| crystal | space group | theory | volume [Å3/atom] |
|---|---|---|---|
| tetragonal Sc₄Ru₃Fe | I4/mmm, No. 139 | r2SCAN meta-GGA | 17 |
| orthorhombic IrRhSn | Pnma, No. 62 | PET-MAD-S 1.6 (machine-learned potential) | 16 |
| RuPt3 | P4/mmm | DFT (PBEsol) | 15 |
| monoclinic La₂NiPdZn | Cm, No. 8 | OFR2 | 21 |